Relaxed structures from a DFT study of Cl substituting for Sc at the coincidence interface of Al3Sc(111) with Si-terminated 3C-SiC(111)

They can include metastable forms and reference structures, such as a clean host or a free molecule. Learned potentials proposed many of the starting structures, and made any amorphous part.

A slab (Al72C52ClSc23Si52, net moment 1 μB), relaxed in r2SCAN with the first 42 atoms held:
200
Lattice="11.5584 0 0 -5.7792 10.0099 0 0 0 35.03" pbc="T T F"
Si 0.038 0.011 13.966
Si 3.166 0.738 13.956
Si 6.247 1.494 13.966
Si 9.35 2.297 14.007
Si 0.934 3.042 13.97
Si 4.047 3.822 13.999
Si 7.133 4.646 13.97
Si -1.353 5.386 13.966
Si 1.764 6.127 13.999
Si 4.901 6.952 13.999
Si -3.546 7.731 13.956
Si -0.467 8.432 13.956
Si 2.645 9.213 13.97
C 1.39 1.29 14.541
C 4.519 2.018 14.539
C -3.136 5.917 14.541
C -0.034 6.62 14.539
C 6.227 8.263 14.539
C -2.209 8.97 14.476
C 0.899 9.693 14.541
C 9.83 0.523 14.655
C 7.574 2.768 14.655
C -0.912 3.6 14.655
C 2.263 4.312 14.652
C 5.369 5.163 14.652
C 3.079 7.427 14.652
Al 4.756 1.57 16.538
Al -0.542 6.639 16.538
Al 6.497 8.692 16.538
Al 1.865 1.313 16.568
Al 10.68 1.352 16.554
Al 7.867 1.618 16.554
Al -2.055 3.921 16.554
Sc 6.381 3.928 16.563
Sc 0.688 4.052 16.563
Al -3.393 6.317 16.568
Sc 3.642 8.921 16.563
Al 0.681 9.271 16.568
Al 3.391 4.073 16.657
Al 5.011 6.259 16.657
Al 2.309 6.569 16.657
Sc -2.209 8.97 16.673
Si 3.124 0.758 6.498
Si 6.238 1.525 6.497
Si 9.356 2.296 6.506
Si 0.903 3.071 6.503
Si 4.009 3.841 6.501
Si 7.128 4.599 6.502
Si -1.32 5.377 6.503
Si 1.788 6.153 6.501
Si 4.908 6.91 6.501
Si -3.543 7.683 6.499
Si -0.434 8.456 6.501
Si 2.686 9.226 6.498
Si -5.762 9.995 6.501
C 9.798 0.501 7.078
C 1.346 1.277 7.077
C 4.457 2.045 7.073
C 7.576 2.803 7.077
C -0.875 3.586 7.082
C 2.233 4.359 7.08
C 5.351 5.114 7.079
C -3.101 5.888 7.077
C 0.011 6.665 7.079
C 3.132 7.429 7.077
C 6.238 8.199 7.076
C -2.212 8.973 7.072
C 0.904 9.736 7.073
Si 9.798 0.502 8.98
Si 1.347 1.278 8.979
Si 4.459 2.041 8.976
Si 7.572 2.804 8.979
Si -0.878 3.586 8.982
Si 2.235 4.358 8.983
Si 5.348 5.115 8.982
Si -3.103 5.889 8.979
Si 0.012 6.664 8.98
Si 3.133 7.429 8.981
Si 6.239 8.201 8.978
Si -2.21 8.972 8.973
Si 0.906 9.736 8.976
C 4.908 0.243 9.569
C 8.023 1.008 9.582
C -0.433 1.793 9.583
C 2.68 2.564 9.582
C 5.793 3.318 9.584
C 8.898 4.089 9.583
C 0.456 4.87 9.586
C 3.573 5.633 9.59
C 6.675 6.399 9.584
C -1.769 7.172 9.572
C 1.357 7.939 9.583
C 4.465 8.714 9.584
C -3.988 9.489 9.571
Si 4.91 0.235 11.464
Si 8.024 1.012 11.477
Si -0.434 1.792 11.477
Si 2.688 2.557 11.479
Si 5.795 3.31 11.48
Si 8.9 4.087 11.478
Si 0.447 4.87 11.481
Si 3.571 5.634 11.489
Si 6.677 6.408 11.48
Si -1.775 7.173 11.465
Si 1.348 7.937 11.479
Si 4.471 8.721 11.48
Si -3.982 9.493 11.465
C 0.017 0.01 12.07
C 3.135 0.768 12.054
C 6.256 1.513 12.07
C 9.35 2.297 12.102
C 0.894 3.084 12.084
C 4.023 3.842 12.098
C 7.117 4.591 12.084
C -1.341 5.369 12.071
C 1.794 6.138 12.099
C 4.896 6.921 12.099
C -3.556 7.689 12.055
C -0.426 8.444 12.054
C 2.701 9.226 12.084
Al 0.628 2.308 18.893
Sc 3.476 2.3 18.899
Al 6.432 2.311 18.89
Sc 9.352 2.298 18.923
Al 7.925 4.748 18.892
Al -0.737 4.822 18.887
Sc 6.507 7.219 18.894
Sc 0.729 7.385 18.897
Al 2.164 9.848 18.893
Al 5.023 9.772 18.885
Al 2.081 4.809 18.964
Al 5.034 4.756 18.964
Al -2.153 7.302 18.951
Al 3.601 7.34 18.964
Al -3.68 9.76 18.95
Al -0.785 9.854 18.951
Sc 0.671 0.623 21.247
Sc -2.195 5.628 21.247
Al 3.559 0.627 21.297
Sc 6.467 0.646 21.257
Al 9.358 0.619 21.274
Al -0.757 3.138 21.283
Al 2.107 3.136 21.283
Al 5.003 3.128 21.291
Al 7.899 3.138 21.274
Al 0.687 5.649 21.292
Sc 3.57 5.633 21.283
Al 6.467 5.613 21.278
Al -3.641 8.127 21.295
Al 5.026 8.127 21.288
Al -0.756 8.152 21.298
Al 2.139 8.151 21.283
Al -0.759 1.458 23.63
Al 2.126 1.464 23.645
Al 7.92 1.475 23.627
Al -2.203 3.971 23.629
Sc 6.46 3.97 23.647
Al -3.642 6.464 23.641
Al -0.754 6.471 23.642
Al 5.027 6.472 23.644
Al -5.098 8.975 23.639
Sc 3.571 8.967 23.648
Al 5.022 1.469 23.654
Sc 0.689 3.969 23.656
Al 3.573 3.966 23.662
Al 2.128 6.473 23.663
Sc -2.203 8.974 23.683
Al 0.689 8.979 23.653
Al 0.67 2.312 26.011
Sc 3.574 2.296 25.989
Al 6.475 2.317 26.026
Sc 9.363 2.305 25.974
Al -0.757 4.782 26.008
Al 7.875 4.783 26.031
Sc 0.682 7.305 25.989
Sc 6.484 7.315 25.95
Al 2.149 9.807 26.027
Al 4.986 9.787 26.029
Al 2.136 4.804 26.125
Al 4.99 4.831 26.134
Al -2.194 7.33 26.066
Al 3.584 7.264 26.136
Al -3.624 9.804 26.065
Al -0.784 9.793 26.075
Sc 0.669 0.631 28.327
Al 5.143 3.131 28.328
Sc -2.211 5.622 28.327
Al 2.188 8.25 28.33
Sc 6.471 0.637 28.351
Al 2.087 3.063 28.411
Al 0.604 5.629 28.41
Al 6.502 5.58 28.369
Al 4.986 8.199 28.369
Al 9.356 0.625 28.524
Al -0.736 3.146 28.461
Al 7.905 3.14 28.521
Al 3.558 0.634 28.571
Al -3.668 8.127 28.56
Al -0.763 8.124 28.571
Cl 2.301 4.903 29.897

A slab (Al72C52ClSc23Si52, net moment 11.8 μB), relaxed in r2SCAN with the first 42 atoms held:
200
Lattice="11.5584 0 0 -5.7792 10.0099 0 0 0 35.03" pbc="T T F"
Si 0.038 0.011 13.966
Si 3.166 0.738 13.956
Si 6.247 1.494 13.966
Si 9.35 2.297 14.007
Si 0.934 3.042 13.97
Si 4.047 3.822 13.999
Si 7.133 4.646 13.97
Si -1.353 5.386 13.966
Si 1.764 6.127 13.999
Si 4.901 6.952 13.999
Si -3.546 7.731 13.956
Si -0.467 8.432 13.956
Si 2.645 9.213 13.97
C 1.39 1.29 14.541
C 4.519 2.018 14.539
C -3.136 5.917 14.541
C -0.034 6.62 14.539
C 6.227 8.263 14.539
C -2.209 8.97 14.476
C 0.899 9.693 14.541
C 9.83 0.523 14.655
C 7.574 2.768 14.655
C -0.912 3.6 14.655
C 2.263 4.312 14.652
C 5.369 5.163 14.652
C 3.079 7.427 14.652
Al 4.756 1.57 16.538
Al -0.542 6.639 16.538
Al 6.497 8.692 16.538
Al 1.865 1.313 16.568
Al 10.68 1.352 16.554
Al 7.867 1.618 16.554
Al -2.055 3.921 16.554
Sc 6.381 3.928 16.563
Sc 0.688 4.052 16.563
Al -3.393 6.317 16.568
Sc 3.642 8.921 16.563
Al 0.681 9.271 16.568
Al 3.391 4.073 16.657
Al 5.011 6.259 16.657
Al 2.309 6.569 16.657
Sc -2.209 8.97 16.673
Cl 9.35 2.297 4.43
Si 3.127 0.759 6.492
Si 6.237 1.524 6.493
Si 9.35 2.297 6.501
Si 0.903 3.071 6.494
Si 4.013 3.837 6.496
Si 7.124 4.605 6.494
Si -1.322 5.379 6.493
Si 1.794 6.149 6.496
Si 4.905 6.914 6.496
Si -3.544 7.686 6.492
Si -0.429 8.456 6.492
Si 2.685 9.225 6.494
Si -5.762 9.998 6.493
C 9.794 0.516 7.074
C 1.349 1.275 7.076
C 4.46 2.041 7.078
C 7.585 2.803 7.074
C -0.888 3.572 7.074
C 2.235 4.354 7.082
C 5.346 5.117 7.082
C -3.102 5.889 7.076
C 0.015 6.66 7.078
C 3.13 7.43 7.082
C 6.237 8.2 7.078
C -2.209 8.97 7.07
C 0.906 9.737 7.076
Si 9.799 0.501 8.978
Si 1.348 1.276 8.979
Si 4.459 2.039 8.979
Si 7.57 2.806 8.979
Si -0.878 3.584 8.979
Si 2.236 4.355 8.983
Si 5.346 5.117 8.983
Si -3.103 5.888 8.979
Si 0.013 6.662 8.979
Si 3.13 7.429 8.983
Si 6.24 8.2 8.979
Si -2.209 8.97 8.972
Si 0.908 9.737 8.979
C 4.908 0.241 9.57
C 8.024 1.01 9.582
C -0.431 1.792 9.582
C 2.681 2.562 9.583
C 5.793 3.318 9.582
C 8.898 4.089 9.582
C 0.454 4.867 9.582
C 3.571 5.634 9.592
C 6.675 6.399 9.583
C -1.768 7.171 9.57
C 1.356 7.94 9.583
C 4.465 8.716 9.582
C -3.987 9.488 9.57
Si 4.91 0.235 11.465
Si 8.025 1.012 11.477
Si -0.433 1.792 11.477
Si 2.688 2.557 11.48
Si 5.795 3.31 11.479
Si 8.9 4.087 11.477
Si 0.446 4.869 11.479
Si 3.571 5.634 11.49
Si 6.677 6.408 11.48
Si -1.775 7.173 11.465
Si 1.347 7.937 11.48
Si 4.471 8.722 11.479
Si -3.982 9.493 11.465
C 0.017 0.01 12.069
C 3.135 0.768 12.054
C 6.256 1.513 12.069
C 9.35 2.297 12.101
C 0.894 3.083 12.083
C 4.023 3.842 12.097
C 7.117 4.591 12.083
C -1.341 5.368 12.069
C 1.792 6.138 12.097
C 4.896 6.921 12.097
C -3.556 7.689 12.054
C -0.426 8.444 12.054
C 2.701 9.227 12.083
Al 0.627 2.307 18.894
Sc 3.476 2.299 18.896
Al 6.431 2.309 18.889
Sc 9.351 2.297 18.923
Al 7.925 4.747 18.894
Al -0.738 4.821 18.887
Sc 6.507 7.219 18.896
Sc 0.73 7.385 18.896
Al 2.163 9.848 18.893
Al 5.023 9.772 18.888
Al 2.081 4.808 18.964
Al 5.034 4.756 18.964
Al -2.153 7.301 18.951
Al 3.601 7.339 18.964
Al -3.681 9.759 18.951
Al -0.787 9.852 18.951
Sc 0.67 0.623 21.25
Al 3.559 0.626 21.294
Sc 6.464 0.643 21.251
Al 9.355 0.621 21.281
Al -0.756 3.138 21.281
Al 2.106 3.135 21.282
Al 5.007 3.128 21.289
Al 7.9 3.133 21.28
Sc -2.194 5.626 21.25
Al 0.686 5.647 21.291
Sc 3.574 5.634 21.279
Al 6.47 5.613 21.281
Al -3.64 8.126 21.294
Al 5.028 8.128 21.291
Al -0.756 8.15 21.295
Al 2.143 8.153 21.282
Al -0.767 1.463 23.632
Al 2.12 1.46 23.645
Al 5.022 1.465 23.644
Al 7.91 1.468 23.631
Al -2.201 3.961 23.631
Al 3.573 3.961 23.649
Al -3.643 6.463 23.646
Al -0.76 6.465 23.643
Al 2.126 6.473 23.65
Al 5.024 6.468 23.649
Al -5.097 8.973 23.644
Al 0.686 8.979 23.644
Sc 0.689 3.966 23.658
Sc 6.463 3.969 23.657
Sc -2.205 8.971 23.679
Sc 3.572 8.968 23.659
Al 0.682 2.326 26.045
Sc 3.575 2.282 25.955
Al 6.467 2.327 26.042
Sc 9.354 2.298 25.983
Al -0.737 4.782 26.041
Al 7.886 4.784 26.043
Sc 0.672 7.31 25.957
Sc 6.478 7.31 25.956
Al 2.156 9.792 26.044
Al 4.993 9.794 26.041
Al 2.159 4.816 26.133
Al 4.992 4.817 26.132
Al -2.204 7.33 26.064
Al 3.573 7.27 26.135
Al -3.627 9.792 26.063
Al -0.784 9.792 26.065
Sc 0.677 0.633 28.346
Sc 6.472 0.635 28.347
Sc -2.204 5.624 28.346
Al 2.069 3.139 28.375
Al 5.08 3.142 28.371
Al 0.664 5.572 28.373
Al 6.489 5.579 28.372
Al 2.166 8.187 28.373
Al 4.98 8.186 28.373
Al 9.355 0.602 28.528
Al -0.736 3.143 28.528
Al 7.886 3.147 28.527
Al 3.574 0.641 28.554
Al -3.658 8.129 28.552
Al -0.749 8.132 28.555

A slab (Al72C52ClSc23Si52, net moment 12.8 μB), relaxed in r2SCAN with the first 42 atoms held:
200
Lattice="11.5584 0 0 -5.7792 10.0099 0 0 0 35.03" pbc="T T F"
Si 0.038 0.011 13.966
Si 3.166 0.738 13.956
Si 6.247 1.494 13.966
Si 9.35 2.297 14.007
Si 0.934 3.042 13.97
Si 4.047 3.822 13.999
Si 7.133 4.646 13.97
Si -1.353 5.386 13.966
Si 1.764 6.127 13.999
Si 4.901 6.952 13.999
Si -3.546 7.731 13.956
Si -0.467 8.432 13.956
Si 2.645 9.213 13.97
C 1.39 1.29 14.541
C 4.519 2.018 14.539
C -3.136 5.917 14.541
C -0.034 6.62 14.539
C 6.227 8.263 14.539
C -2.209 8.97 14.476
C 0.899 9.693 14.541
C 9.83 0.523 14.655
C 7.574 2.768 14.655
C -0.912 3.6 14.655
C 2.263 4.312 14.652
C 5.369 5.163 14.652
C 3.079 7.427 14.652
Al 4.756 1.57 16.538
Al -0.542 6.639 16.538
Al 6.497 8.692 16.538
Al 1.865 1.313 16.568
Al 10.68 1.352 16.554
Al 7.867 1.618 16.554
Al -2.055 3.921 16.554
Sc 6.381 3.928 16.563
Sc 0.688 4.052 16.563
Al -3.393 6.317 16.568
Sc 3.642 8.921 16.563
Al 0.681 9.271 16.568
Al 3.391 4.073 16.657
Al 5.011 6.259 16.657
Al 2.309 6.569 16.657
Sc -2.209 8.97 16.673
Si 3.125 0.759 6.492
Si 6.237 1.525 6.495
Si 9.35 2.297 6.496
Si 0.902 3.071 6.495
Si 4.013 3.837 6.495
Si 7.124 4.604 6.495
Si -1.321 5.378 6.495
Si 1.794 6.149 6.495
Si 4.905 6.915 6.495
Si -3.543 7.685 6.492
Si -0.428 8.457 6.492
Si 2.685 9.226 6.495
Si -5.763 9.998 6.495
C 9.797 0.501 7.078
C 1.347 1.274 7.076
C 4.458 2.041 7.076
C 7.57 2.808 7.078
C -0.877 3.583 7.078
C 2.236 4.353 7.08
C 5.347 5.118 7.08
C -3.101 5.888 7.076
C 0.015 6.661 7.076
C 3.129 7.429 7.08
C 6.238 8.199 7.076
C -2.209 8.97 7.069
C 0.907 9.739 7.076
Si 9.799 0.501 8.98
Si 1.348 1.276 8.979
Si 4.459 2.039 8.978
Si 7.57 2.806 8.98
Si -0.878 3.584 8.98
Si 2.236 4.355 8.983
Si 5.346 5.117 8.983
Si -3.102 5.888 8.979
Si 0.014 6.662 8.978
Si 3.131 7.429 8.983
Si 6.24 8.2 8.978
Si -2.209 8.97 8.971
Si 0.908 9.738 8.979
C 4.908 0.242 9.57
C 8.024 1.011 9.582
C -0.432 1.792 9.582
C 2.68 2.562 9.583
C 5.791 3.319 9.584
C 8.899 4.088 9.582
C 0.456 4.868 9.584
C 3.571 5.634 9.59
C 6.676 6.398 9.583
C -1.768 7.171 9.57
C 1.356 7.94 9.583
C 4.465 8.714 9.584
C -3.987 9.488 9.57
Si 4.91 0.235 11.464
Si 8.025 1.013 11.477
Si -0.434 1.792 11.477
Si 2.687 2.557 11.48
Si 5.794 3.31 11.48
Si 8.9 4.087 11.477
Si 0.446 4.87 11.48
Si 3.571 5.634 11.489
Si 6.677 6.407 11.48
Si -1.775 7.173 11.464
Si 1.347 7.937 11.48
Si 4.471 8.721 11.48
Si -3.982 9.493 11.464
C 0.017 0.01 12.069
C 3.135 0.768 12.053
C 6.256 1.513 12.069
C 9.35 2.297 12.101
C 0.894 3.084 12.083
C 4.022 3.842 12.098
C 7.117 4.591 12.083
C -1.341 5.368 12.069
C 1.793 6.138 12.098
C 4.896 6.921 12.098
C -3.556 7.689 12.054
C -0.426 8.444 12.053
C 2.701 9.227 12.083
Al 0.628 2.307 18.893
Sc 3.477 2.301 18.9
Al 6.432 2.309 18.888
Sc 9.351 2.298 18.927
Al 7.925 4.747 18.895
Al -0.737 4.821 18.888
Sc 6.508 7.218 18.894
Al -2.153 7.3 18.949
Sc 0.73 7.383 18.894
Al -3.681 9.76 18.948
Al 2.163 9.849 18.89
Al 5.023 9.772 18.885
Al -0.787 9.854 18.948
Al 2.081 4.807 18.965
Al 5.035 4.755 18.965
Al 3.601 7.339 18.964
Sc 0.669 0.624 21.248
Sc 6.466 0.645 21.248
Al 3.559 0.628 21.291
Al 9.355 0.622 21.277
Al -0.755 3.138 21.288
Al 2.108 3.134 21.288
Al 5.006 3.127 21.297
Al 7.9 3.133 21.287
Sc -2.194 5.625 21.251
Al 0.688 5.644 21.291
Sc 3.574 5.629 21.282
Al 6.469 5.61 21.282
Al -3.64 8.126 21.287
Al 5.028 8.126 21.286
Al -0.755 8.151 21.288
Al 2.143 8.151 21.277
Al -0.768 1.465 23.642
Al 2.125 1.46 23.646
Al 5.018 1.465 23.645
Al 7.913 1.472 23.642
Al -2.201 3.96 23.639
Al -3.646 6.464 23.639
Al -0.756 6.466 23.637
Al 2.132 6.476 23.646
Al 5.02 6.472 23.645
Al -5.1 8.979 23.634
Al 0.69 8.985 23.634
Sc 3.573 8.968 23.64
Sc 0.698 3.969 23.669
Al 3.573 3.961 23.67
Sc 6.454 3.972 23.67
Sc -2.205 8.97 23.661
Sc 0.678 7.315 25.938
Sc 6.475 7.316 25.938
Al 0.678 2.301 26.015
Sc 3.577 2.272 25.997
Al 6.474 2.301 26.013
Sc 9.355 2.304 26.027
Al -0.743 4.794 26.027
Al 7.896 4.795 26.03
Al -2.203 7.34 26.049
Al -3.628 9.787 26.043
Al -0.78 9.786 26.044
Al 2.163 9.786 26.028
Al 4.988 9.787 26.026
Al 3.575 7.276 26.108
Al 2.164 4.813 26.18
Al 4.991 4.813 26.18
Sc 0.68 0.626 28.321
Sc 6.472 0.627 28.323
Sc -2.201 5.623 28.332
Al 0.607 5.618 28.322
Al 6.553 5.625 28.324
Al 2.064 3.13 28.437
Al 5.089 3.131 28.435
Al 2.171 8.184 28.36
Al 4.98 8.182 28.36
Al 3.575 0.582 28.477
Al 9.355 0.585 28.538
Al -0.706 3.145 28.545
Al 7.86 3.149 28.546
Al -3.646 8.13 28.53
Al -0.756 8.132 28.531
Cl 3.581 4.006 30.031
